First-principles data

Task: estimate the HSE06 (partly with r2SCAN force constants) + T-matrix and Boltzmann transport result for Sb on C's site in 3C-SiC (space group F-43m) (charge +1, no free-carrier scattering, 1e20 defects/cm³) (remark: the same calculation in r2SCAN missed its lab check on dopants that give free carriers; the defect's scattering is probably a little low; may not be converged in the phonon mesh).
Answer: lattice thermal conductivity at 300 K with defect scattering from force-constant changes only 327 W m⁻¹ K⁻¹